Computed values

Compound & Symmetry & System & Method & Formation energy (E$_F$ = E$_g$/2) [eV] \\
\hline
As2 La1 O2 Y1 Zn2 & P4mm & Mg substituting for Y (Mg_Y), in the growth limit that most favours this defect & r²SCAN with HSE06 band edges & 0.95 \\